Computed values

CH3/C54-TiSi2(131) adlayer (Si/Ti-terminated substrate, axes a < b < c), 1.11 nm² cell
functional: optB88-vdW//rev-vdW-DF2
remark: not checked against measurements
average binding energy per adsorbate at 0.9 per nm², with negative meaning bound: -2.30 eV
average binding energy per adsorbate at 2.7 per nm², with negative meaning bound: -2.28 eV
average binding energy per adsorbate at 5.4 per nm², with negative meaning bound: -2.25 eV
average binding energy per adsorbate at 7.2 per nm², with negative meaning bound: -2.15 eV
average binding energy per adsorbate at 8.1 per nm², with negative meaning bound: -2.08 eV
average binding energy per adsorbate at 9.0 per nm², with negative meaning bound: -1.99 eV

otherwise hydrogen-terminated Si(001) 2x1 surface, reaction SiCl4(g) → SiCl3* + Cl* (dissociative adsorption) at neighbouring atoms of two dimers in one row (bare Ge and bare Ge), 2.36 nm² cell
functional: transition-state theory on RPBE//r2SCAN+rVV10
remark: r2SCAN+rVV10 missed its lab check on barriers; a barrierless path may exist
log10 of the gas-surface reaction rate in s⁻¹ per free site at a reactant gas pressure of 1 Torr and 400 °C: -3.9
log10 of the gas-surface reaction rate in s⁻¹ per free site at a reactant gas pressure of 1 Torr and 600 °C: -2.5
log10 of the gas-surface reaction rate in s⁻¹ per free site at a reactant gas pressure of 1 Torr and 800 °C: -1.6
log10 of the gas-surface reaction rate in s⁻¹ per free site at a reactant gas pressure of 1 Torr and 1000 °C: -1.0

abstraction RhCl3(g) + SiCl3(g) → RhCl2(g) + SiCl4(g)
functional: ωB97X-D3(BJ)
remark: a ground state's spin is unsure
ΔrS(298 K, 1 bar): -31.1 J/(mol K)
ΔZPE of reaction: 2.1 kJ/mol

surface dissociation step SiH3Cl* + * → SiH2Cl* + H* on Co/Si-terminated CoSi2(110)
functional: optB88-vdW//rev-vdW-DF2
remark: the same calculation in rev-vdW-DF2 missed its lab check; it probably has a faster way to split; the saddle is mainly another motion than the bond's breaking
ETS − EIS, with the adsorbed reactant as initial state: 0.05 eV
apparent activation energy relative to the gas-phase reactant: -0.44 eV

zinc-blende CdS (space group F-43m), interstitial Si
functional: DD-RSH-CAM
remark: a lower state may be missing; the guest may have taken a host atom's site; this method missed its lab check
(2+/4+) level relative to the valence band maximum: 1.44 eV
(2+/4+) level's depth below the conduction band minimum: 1.24 eV
(0/2+) level relative to the valence band maximum: 2.32 eV
(0/2+) level's depth below the conduction band minimum: 0.36 eV

decomposition of adsorbed Si(CH3)(OC(CH3)(CHC(CH3)(O))) to adsorbed SiOC(CH3)(CHC(CH3)(O)) and adsorbed CH3 on Ni(111)
functional: harmonic transition-state theory on optB88-vdW//rev-vdW-DF2
remark: the same calculation in rev-vdW-DF2 missed its lab check on barriers
200 °C forward rate constant, log10(k/s⁻¹): -1.8
300 °C forward rate constant, log10(k/s⁻¹): 0.8
400 °C forward rate constant, log10(k/s⁻¹): 2.6
log10(k_rev/s⁻¹) at 300 °C, per site at unit coverages: 7.0

splitting of CH3NCCH2* into CH3N* + CH2C* on the mixed aluminum/nickel-terminated NiAl(110) surface
functional: rev-vdW-DF2
stretched C-N bond length in the TS geometry (bond breaking): 1.86 angstrom
abs(ν_imag) at the TS, rigid slab: 459 cm^-1
net QTAIM charge on the adsorbate in the transition state: -1.91 e
zero-point energy correction to the forward activation energy: -0.08 eV

amorphous gallium-zinc oxide (1:1 Ga:Zn), O atom (neighbours Ga at 1.85 Å (which has 4 O), Ga at 1.88 Å (4 O), Zn at 1.94 Å (4 O)), defect-free, quenched sample 1
functional: r²SCAN
remark: not checked against measurements; a learned potential made the glass
initial-state chemical shift of the O 1s binding energy from its mean in the defect-free film: 0.11 eV

reaction Ir(MeCp)(chd)* + O* → Ir(cyclo[CH2CHCHCHCHCH])(MeCp)* + OH* on Ir(111) precovered with 5.0 O per nm², 1.61 nm² cell, chd: 1,3-cyclohexadiene
functional: harmonic transition-state theory on r2SCAN+rVV10//rev-vdW-DF2
remark: the same calculation in rev-vdW-DF2 missed its lab check on clean surfaces' barriers; may be too fast, as any rise to the separated fragments isn't counted
log10 k_fwd (s⁻¹ per site, unit coverages) at 200 °C: 0.5
log10 k_fwd (s⁻¹ per site, unit coverages) at 300 °C: 2.8
log10 k_fwd (s⁻¹ per site, unit coverages) at 400 °C: 4.4

cubic CaF2, Zn_i
functional: DD-RSH-CAM
remark: a lower state may be missing; the host's gap may be too wide; this method missed its lab check
(0/2+) level relative to the valence band maximum: 9.41 eV
(0/2+) level's depth below the conduction band minimum: 3.93 eV
(2-/0) level relative to the valence band maximum: 11.46 eV
(2-/0) level's depth below the conduction band minimum: 1.88 eV

gas-phase ion-pair formation e⁻ + SiH2(NMe3) → SiH2⁻ + NMe3⁺ + e⁻
functional: CCSD(T)//ωB97X-D3(BJ)
remark: not checked against measurements
thermodynamic threshold energy at 0 K: 8.17 eV

amorphous indium-zinc oxide (1:1 In:Zn), In atom (bonded to 6 O; 3.66 Å from the defect) at an O vacancy (charge +2; the missing O was bonded to 4 In; nearest metals In at 2.3 Å, In at 2.3 Å, In at 2.3 Å, In at 2.5 Å and In at 3.3 Å)
functional: LAK on r2SCAN geometries
remark: such values missed their lab check, which had only other elements; a learned potential made the glass; the structure isn't a minimum in HSE06; includes a lasting rearrangement of the glass
¹¹⁵In quadrupolar coupling constant C_Q: -142 MHz

a-SiO2 (4.1 OH/nm²), TaCl5 adsorbed on a full inhibitor layer of (dimethylamino)trimethylsilane (bound by SiMe3(NMe2) + H* → SiC3H9* + C2H7N; 2.8 per nm²), less one molecule per cell,, 1.45 nm² cell, gas at 10 Pa
functional: transition-state theory on ωB97M-V//r2SCAN+rVV10
remark: not checked against measurements; one patch of a glass that a learned potential made; the slab has a lower form; with estimated vibrations
log10 of the equilibrium site occupancy (fraction of sites) by the intact molecule at 400 °C, neglecting reactions: -6.3

beta-Si3N4, nearest-neighbor C_Si–C_N pair, charge +2, spin 1/2, on the N site with 3 Si at a mean 1.73 Å, about Cs symmetry, nucleus: Si with 4 N at 1.71 to 1.74 Å, 2.78 Å from the atom with the most spin, mean of 2 alike
functional: DD-PBE0 on HSE06 geometries
remark: the isotropic part lacks core polarization
isotropic HFCC of ²⁹Si: -69.4 MHz
anisotropic part b of the silicon-29 hyperfine interaction (where A∥ = a + 2b): -5.02 MHz

Ru(10-10) surface carrying 17.4 adsorbed oxygen atoms per nm², with no termination before adsorption, 0.92 nm² cell
functional: r2SCAN+rVV10
remark: a rebuilt layer, which a real surface needn't reach; r2SCAN+rVV10's magnetism here may be an artefact
average Bader charge, before surface modification, on surface Ru atoms that receive 1 added O: 0.01 e
final-state mean Bader charge of surface ruthenium bonded to 1 added O: 0.25 e
mean Ru–Ru back-bond length before modification, for back bonds that stay intact, surface Ru bonded to 1 of the added O: 2.653 angstrom
mean Ru–Ru back-bond length after modification, intact back bonds of surface Ru bonded to 1 added O: 2.669 angstrom

gaseous TaCpCl4⁺, doublet, cation of: tetrachloro(cyclopentadienyl)tantalum
functional: ωB97X-D3(BJ)
∠(Cl–Ta–Cp)_min: 110 deg
greatest angle between the Ta–Cl and Ta–Cp vectors: 112 deg

gas-phase dissociative ionization e⁻ + MoCl4(PMe3) → MoCl4 + PMe3⁺ + 2 e⁻
functional: r2SCAN-D4//ωB97X-D3(BJ)
remark: not checked against measurements
thermodynamic threshold energy at 0 K: 8.90 eV

gas-phase reaction TeBr2 → TeBr + Br
functional: a collision-limit estimate on ωB97M(2)//PBE0-D3(BJ)
remark: not checked against measurements; spin-orbit coupling is treated only roughly
log10 of an upper bound on the high-pressure rate constant in s⁻¹ at 200 °C: -6.3
log10 of an upper bound on the high-pressure rate constant in s⁻¹ at 300 °C: -2.5
log10 of an upper bound on the high-pressure rate constant in s⁻¹ at 400 °C: 0.2

Si(100)-(2×1), with one F on each dimer atom, etch step (*O)2(*SiF)SiF + HF(g) → (*O)(*SiF)SiF2 + *OH (HF breaking the Si-O back bond; O inserted in two of its back bonds), 1.18 nm² cell
functional: HSE06-D3(BJ)//r2SCAN+rVV10 with a CCSD(T) cluster correction
remark: not checked against measurements
binding energy of the reactant to the surface (negative if bound): -0.23 eV
relative energy of the product (separated reactants = 0): -0.39 eV

adlayer of TiCp on Al-terminated Al3Ti(110), 1.87 nm² cell
functional: RPBE//rev-vdW-DF2
remark: not checked against measurements
adlayer formation energy per adsorbate at 0.5/nm², with bulk Ti, gaseous CH4 and gaseous H2 as reference states: 4.95 eV
adlayer formation energy per adsorbate at 1.1/nm², with bulk Ti, gaseous CH4 and gaseous H2 as reference states: 5.12 eV
adlayer formation energy per adsorbate at 2.1/nm², with bulk Ti, gaseous CH4 and gaseous H2 as reference states: 5.16 eV
adlayer formation energy per adsorbate at 2.7/nm², with bulk Ti, gaseous CH4 and gaseous H2 as reference states: 5.31 eV
adlayer formation energy per adsorbate at 3.2/nm², with bulk Ti, gaseous CH4 and gaseous H2 as reference states: 5.51 eV

gaseous ZrCl2(OiPr), name: dichloro(isopropoxo)zirconium
functional: ωB97M-V//ωB97X-D3(BJ)
cation relaxation energy (E_relaxed − E_neutral geometry): -0.27 eV
anion energy change on optimisation from the neutral molecule's geometry: -0.08 eV

GaN, nearest-neighbor V_N–Mg_Ga pair, charge +1, spin 1/2, about Cs symmetry, nucleus: Ga with 4 N at 1.93 to 1.98 Å, 3.06 Å from the atom with the most spin, mean of 2 alike, the lower in isotropic coupling's size of 2 such
functional: PBEsol on HSE06 geometries
remark: this charge is never the stable one
⁶⁹Ga quadrupolar coupling constant CQ: 10.8 MHz
Voronoi spin population of the atom: 0.005 electrons

PtIn2 (space group Fm-3m), (001) top surface, current in that plane and perpendicular to [110], single crystal with fully diffuse surfaces
functional: r2SCAN + a Boltzmann size-effect model
remark: not checked against measurements; its bulk resistivity comes from a calculation that missed its lab check
ρ_film (5 nm, 295 K): 15.3 μΩ cm
ρ_film (10 nm, 295 K): 10.9 μΩ cm
ρ_film (20 nm, 295 K): 8.36 μΩ cm

the reaction MoO(acac)2(OH)* → MoO(acac)2* + OH* on Mo(321), acac: acetylacetonate
functional: optB88-vdW//rev-vdW-DF2
remark: the same calculation in rev-vdW-DF2 missed its lab check
ETS − EIS, with the adsorbed reactant as initial state: 0.14 eV